DFT results

[r2SCAN+rVV10] one Sc atom on free-standing pristine monolayer 1T-ZrS2, where it lands (remark: the spin state depends on the k-mesh): Hirshfeld atomic spin moment, Sc = 0.40 μB, total magnetization = 3 μB
[r2SCAN+rVV10] single Sc adatom on a free-standing pristine 1T-TiS2 monolayer, where it lands (remark: the spin state depends on the k-mesh): Hirshfeld atomic spin moment, Sc = 0.05 μB, total magnetization = 2.03 μB
[r2SCAN+rVV10] Sc adatom on suspended graphene with a V4 vacancy (a C atom plus its three nearest neighbours), at its deepest site (remark: the spin state depends on the k-mesh): Hirshfeld atomic spin moment, Sc = 0.00 μB, total magnetization = 0 μB